## Ca₄CoNi₃O₄ (space group Fmmm)
DFT (r2SCAN) results
remark: doubtful: it includes the strain energy of another functional's geometry
energy of mixing from CaNiO and CaCoO in the P42/mmc structure: 9.615 meV/atom